formula; space group; case; theory; remark; result
Al2NiCo3; Cm; biaxially strained by -1.6% in the (100) plane; MACE-MPA-0 (machine-learned potential); -; "energy difference ΔE with respect to the unstrained lattice 1.215 meV/atom; average in-plane normal stress (+ tensile, − compressive) -1.174 GPa"
Sc4Pt3Zn; P4/mmm; +1.6% biaxial strain in the (001) plane, other dimensions held; SG4; doubtful; energy difference ΔE with respect to the unstrained lattice 7.705 meV/atom
Al3Rh5; Cmmm; biaxially strained by +1% in the (001) plane; MACE-MPA-0 (machine-learned potential); -; "energy difference ΔE with respect to the unstrained lattice 2.539 meV/atom; average in-plane normal stress (+ tensile, − compressive) 2.863 GPa"
ZrCu3S4; P-43m; -1.5% biaxial strain in the (001) plane; PET-MAD-S 1.6 (machine-learned potential); -; "energy difference ΔE with respect to the unstrained lattice 2.685 meV/atom; average in-plane normal stress (+ tensile, − compressive) -1.382 GPa"
phosphorus; R-3m; uniaxially strained by +2.4% along [0001]; r2SCAN+D3(BJ); -; "energy difference ΔE with respect to the unstrained lattice 0.826 meV/atom; applied uniaxial stress (σ > 0 for tension) 0.397 GPa"
Al2Te3; I41md; +2.4% uniaxial strain along [110]; CHGNet 0.3.0+D3(BJ) (machine-learned potential); -; "energy difference ΔE with respect to the unstrained lattice 0.301 meV/atom; applied uniaxial stress (σ > 0 for tension) 0.198 GPa"
Hg3MgSe3Te; P3m1; biaxially strained by +1.5% in the (11-20) plane; MS0; -; "energy difference ΔE with respect to the unstrained lattice 2.721 meV/atom; average in-plane normal stress (+ tensile, − compressive) 1.048 GPa"
AlAu4Ag4; Cm; biaxially strained by +2% in the (001) plane; EAM (force field); -; "energy difference ΔE with respect to the unstrained lattice 3.211 meV/atom; average in-plane normal stress (+ tensile, − compressive) 1.406 GPa"
RuPrBa2O6; P4/mmm; uniaxially strained by +3% along [100]; PBEsol; doubtful: the run may have ended in a false, metastable or unconverged electronic or spin state; "energy difference ΔE with respect to the unstrained lattice 7.845 meV/atom; applied uniaxial stress (σ > 0 for tension) 4.866 GPa"
Al8Cu4Rh3Co; Imm2; +1.5% biaxial strain parallel to (001), zero out-of-plane strain; PET-OMat-S (machine-learned potential); -; "energy difference ΔE with respect to the unstrained lattice 6.552 meV/atom; average in-plane normal stress (+ tensile, − compressive) 5.064 GPa"
In2Si2O7; C2/m; -1.6% uniaxial strain along [001]; r²SCAN; -; "energy difference ΔE with respect to the unstrained lattice 1.658 meV/atom; applied uniaxial stress (σ > 0 for tension) -2.413 GPa"
zinc tin antimonide; I-42d; uniaxially strained by +3% along [100]; BEEF-vdW; -; "energy difference ΔE with respect to the unstrained lattice 3.503 meV/atom; applied uniaxial stress (σ > 0 for tension) 1.176 GPa"
rhombohedral graphite (carbon); -; uniaxially strained by +0.75% along [11-20]; rev-vdW-DF2; -; "energy difference ΔE with respect to the unstrained lattice 1.502 meV/atom; applied uniaxial stress (σ > 0 for tension) 7.501 GPa"
Sr3Sb2P; P-62m; sheared by +2.4% between the [1-100] and [11-20] axes; PET-MAD-S 1.6 (machine-learned potential); -; "energy difference ΔE with respect to the unstrained lattice 1.264 meV/atom; τ 0.479 GPa"
Pt2TiS5Se; P3m1; biaxially strained by -1% in the (0001) plane; r2SCAN+D3(BJ); -; "energy difference ΔE with respect to the unstrained lattice 2.562 meV/atom; average in-plane normal stress (+ tensile, − compressive) -1.976 GPa"
L12 trinickel aluminide; -; uniaxially strained by +1.6% along [111]; PET-OMat-S (machine-learned potential); -; "energy difference ΔE with respect to the unstrained lattice 2.711 meV/atom; applied uniaxial stress (σ > 0 for tension) 4.787 GPa"
PtIrRuMo3; Amm2; +2.4% strain along the [001] axis, no transverse cell relaxation; PET-OMat-S (machine-learned potential); -; "energy difference ΔE with respect to the unstrained lattice 9.969 meV/atom; applied uniaxial stress (σ > 0 for tension) 8.465 GPa"
PbLa2I2; R-3m; +1% biaxial strain parallel to (001), zero out-of-plane strain; PET-OMat-S+D3(BJ) (machine-learned potential); -; "energy difference ΔE with respect to the unstrained lattice 1.236 meV/atom; average in-plane normal stress (+ tensile, − compressive) 0.490 GPa"
Al4GaN2P3; R3m; biaxially strained by -0.8% in the (10-10) plane; PBEsol; -; "energy difference ΔE with respect to the unstrained lattice 1.320 meV/atom; average in-plane normal stress (+ tensile, − compressive) -1.663 GPa"
AlFe3Ti2; P4/mmm; +3% strain along the [001] axis, no transverse cell relaxation; PET-OMat-S (machine-learned potential); -; "energy difference ΔE with respect to the unstrained lattice 10.92 meV/atom; applied uniaxial stress (σ > 0 for tension) 8.932 GPa"
Bi2Se2Te; R3m; biaxially strained by +1% in the (0001) plane; GFN1-xTB (tight binding); -; "energy difference ΔE with respect to the unstrained lattice 1.042 meV/atom; average in-plane normal stress (+ tensile, − compressive) 0.620 GPa"
Hf3VCo4; P4/mmm; -1% biaxial strain in the (001) plane; SevenNet-l3i5 (machine-learned potential); -; "energy difference ΔE with respect to the unstrained lattice 1.028 meV/atom; average in-plane normal stress (+ tensile, − compressive) -0.980 GPa"
AlInPSb; P21/m; biaxially strained by -2% in the (001) plane; PBEsol; doubtful; energy difference ΔE with respect to the unstrained lattice 6.583 meV/atom
Cs6TeSO8F2; F-43m; biaxially strained by -3% in the (111) plane; PBEsol; -; "energy difference ΔE with respect to the unstrained lattice 7.598 meV/atom; average in-plane normal stress (+ tensile, − compressive) -1.494 GPa"